Calculations on orthorhombic dicalcium stannide with r2SCAN yield a B/G ratio of 1.68, a compressional wave velocity of 4.12 km s⁻¹, a transverse wave speed c_T of 2.37 km s⁻¹, a Debye-averaged speed of sound of 2.63 km s⁻¹, a T_Debye of 247 K and a κ_min of 0.49 W/mK.
With r2SCAN, we obtain for tetragonal Sr2RuRhSi2 (No. 115) (remark: metallic, and in good metals electrons carry most of the heat) a B/G ratio of 1.17, a compressional wave velocity of 4.08 km s⁻¹, a transverse wave speed c_T of 2.58 km s⁻¹, a Debye-averaged speed of sound of 2.84 km s⁻¹, a T_Debye of 289 K and a κ_min of 0.60 W/mK.
With r2SCAN, we obtain for cubic BaCa3Ni (No. 221) (remark: metallic, and in good metals electrons carry most of the heat) a B/G ratio of 1.81, a compressional wave velocity of 3.72 km s⁻¹, a transverse wave speed c_T of 2.10 km s⁻¹, a Debye-averaged speed of sound of 2.34 km s⁻¹, a T_Debye of 208 K and a κ_min of 0.39 W/mK.
With r²SCAN+U, we obtain for monoclinic SrLaCrSnO6 (No. 7) a B/G ratio of 1.97, a compressional wave velocity of 6.68 km s⁻¹, a transverse wave speed c_T of 3.67 km s⁻¹, a Debye-averaged speed of sound of 4.09 km s⁻¹, a T_Debye of 524 K and a κ_min of 1.4 W/mK.
Calculations on hexagonal calcium magnesium silicide (No. 189) with r2SCAN yield a B/G ratio of 1.14, a compressional wave velocity of 7.17 km s⁻¹, a transverse wave speed c_T of 4.56 km s⁻¹, a Debye-averaged speed of sound of 5.02 km s⁻¹, a T_Debye of 528 K and a κ_min of 1.1 W/mK.
With r2SCAN, we obtain for Ca5CuAg4 (P4/mmm) (remark: metallic, and in good metals electrons carry most of the heat) a B/G ratio of 2.50, a compressional wave velocity of 3.63 km s⁻¹, a transverse wave speed c_T of 1.86 km s⁻¹, a Debye-averaged speed of sound of 2.08 km s⁻¹, a T_Debye of 213 K and a κ_min of 0.49 W/mK.
Calculations on orthorhombic CaBiGaB2O7 (No. 35) with r2SCAN yield a B/G ratio of 2.02, a compressional wave velocity of 6.67 km s⁻¹, a transverse wave speed c_T of 3.65 km s⁻¹, a Debye-averaged speed of sound of 4.07 km s⁻¹, a T_Debye of 545 K and a κ_min of 1.6 W/mK.
With r2SCAN, we obtain for orthorhombic La2Pt9Al (No. 65) (remark: metallic, and in good metals electrons carry most of the heat) a B/G ratio of 2.70, a compressional wave velocity of 4.23 km s⁻¹, a transverse wave speed c_T of 2.10 km s⁻¹, a Debye-averaged speed of sound of 2.36 km s⁻¹, a T_Debye of 266 K and a κ_min of 0.67 W/mK.
Calculations on CaBi2O4 (C2/c) with r2SCAN yield a B/G ratio of 1.49, a compressional wave velocity of 2.92 km s⁻¹, a transverse wave speed c_T of 1.73 km s⁻¹, a Debye-averaged speed of sound of 1.92 km s⁻¹, a T_Debye of 220 K and a κ_min of 0.52 W/mK.
With r2SCAN, we obtain for tetragonal Y4ScMg (No. 123) (remark: metallic, and in good metals electrons carry most of the heat) a B/G ratio of 1.78, a compressional wave velocity of 4.37 km s⁻¹, a transverse wave speed c_T of 2.48 km s⁻¹, a Debye-averaged speed of sound of 2.75 km s⁻¹, a T_Debye of 263 K and a κ_min of 0.53 W/mK.
Calculations on hexagonal Sc3Ni2IrSn3 (No. 189) with r2SCAN (remark: metallic, and in good metals electrons carry most of the heat) yield a B/G ratio of 2.35, a compressional wave velocity of 4.84 km s⁻¹, a transverse wave speed c_T of 2.52 km s⁻¹, a Debye-averaged speed of sound of 2.82 km s⁻¹, a T_Debye of 319 K and a κ_min of 0.79 W/mK.
With r2SCAN, we obtain for trigonal SrRhTeO6 (No. 149) a B/G ratio of 2.23, a compressional wave velocity of 5.55 km s⁻¹, a transverse wave speed c_T of 2.94 km s⁻¹, a Debye-averaged speed of sound of 3.28 km s⁻¹, a T_Debye of 405 K and a κ_min of 1.1 W/mK.
With r2SCAN, we obtain for rhombohedral La2Pd6BAs (No. 166) (remark: metallic, and in good metals electrons carry most of the heat) a B/G ratio of 3.10, a compressional wave velocity of 4.41 km s⁻¹, a transverse wave speed c_T of 2.09 km s⁻¹, a Debye-averaged speed of sound of 2.36 km s⁻¹, a T_Debye of 265 K and a κ_min of 0.68 W/mK.
Calculations on monoclinic AgAu4 (No. 12) with r2SCAN (remark: metallic, and in good metals electrons carry most of the heat) yield a B/G ratio of 5.93, a compressional wave velocity of 3.20 km s⁻¹, a transverse wave speed c_T of 1.19 km s⁻¹, a Debye-averaged speed of sound of 1.35 km s⁻¹, a T_Debye of 155 K and a κ_min of 0.46 W/mK.
Calculations on Ti3VS6 (R-3) with r2SCAN (remark: metallic, and in good metals electrons carry most of the heat) yield a B/G ratio of 1.23, a compressional wave velocity of 6.32 km s⁻¹, a transverse wave speed c_T of 3.95 km s⁻¹, a Debye-averaged speed of sound of 4.35 km s⁻¹, a T_Debye of 496 K and a κ_min of 1.2 W/mK.
Calculations on rhombohedral HfNb3O6 (No. 148) with r2SCAN yield a B/G ratio of 2.19, a compressional wave velocity of 6.10 km s⁻¹, a transverse wave speed c_T of 3.25 km s⁻¹, a Debye-averaged speed of sound of 3.63 km s⁻¹, a T_Debye of 449 K and a κ_min of 1.2 W/mK.
With r²SCAN+rVV10, we obtain for triclinic CuC10N2H8Cl4 (No. 2) a B/G ratio of 2.27, a compressional wave velocity of 3.27 km s⁻¹, a transverse wave speed c_T of 1.72 km s⁻¹, a Debye-averaged speed of sound of 1.93 km s⁻¹, a T_Debye of 248 K and a κ_min of 0.70 W/mK.
With r2SCAN, we obtain for orthorhombic LaYCo4 (No. 47) (remark: metallic, and in good metals electrons carry most of the heat) a B/G ratio of 2.29, a compressional wave velocity of 4.69 km s⁻¹, a transverse wave speed c_T of 2.46 km s⁻¹, a Debye-averaged speed of sound of 2.75 km s⁻¹, a T_Debye of 309 K and a κ_min of 0.76 W/mK.
With r2SCAN, we obtain for monoclinic Y2Co2Ge2C (No. 12) (remark: metallic, and in good metals electrons carry most of the heat) a B/G ratio of 1.67, a compressional wave velocity of 5.61 km s⁻¹, a transverse wave speed c_T of 3.24 km s⁻¹, a Debye-averaged speed of sound of 3.59 km s⁻¹, a T_Debye of 424 K and a κ_min of 1.1 W/mK.
Calculations on AuInO2 (R-3m) with r2SCAN yield a B/G ratio of 3.91, a compressional wave velocity of 4.41 km s⁻¹, a transverse wave speed c_T of 1.93 km s⁻¹, a Debye-averaged speed of sound of 2.17 km s⁻¹, a T_Debye of 264 K and a κ_min of 0.76 W/mK.
With r2SCAN, we obtain for cubic Mn6Ga2CN (No. 225) (remark: metallic, and in good metals electrons carry most of the heat) a B/G ratio of 1.59, a compressional wave velocity of 5.82 km s⁻¹, a transverse wave speed c_T of 3.40 km s⁻¹, a Debye-averaged speed of sound of 3.77 km s⁻¹, a T_Debye of 486 K and a κ_min of 1.3 W/mK.
Calculations on orthorhombic RuSi2 (No. 64) with r2SCAN yield a B/G ratio of 1.64, a compressional wave velocity of 7.64 km s⁻¹, a transverse wave speed c_T of 4.43 km s⁻¹, a Debye-averaged speed of sound of 4.92 km s⁻¹, a T_Debye of 609 K and a κ_min of 1.6 W/mK.
Calculations on tetragonal FeGa5 (No. 140) with r2SCAN (remark: metallic, and in good metals electrons carry most of the heat) yield a B/G ratio of 1.95, a compressional wave velocity of 4.45 km s⁻¹, a transverse wave speed c_T of 2.46 km s⁻¹, a Debye-averaged speed of sound of 2.74 km s⁻¹, a T_Debye of 323 K and a κ_min of 0.82 W/mK.
Calculations on monoclinic AuAsTe4 (No. 12) with r²SCAN+rVV10 (remark: metallic, and in good metals electrons carry most of the heat) yield a B/G ratio of 2.99, a compressional wave velocity of 3.41 km s⁻¹, a transverse wave speed c_T of 1.64 km s⁻¹, a Debye-averaged speed of sound of 1.84 km s⁻¹, a T_Debye of 184 K and a κ_min of 0.42 W/mK.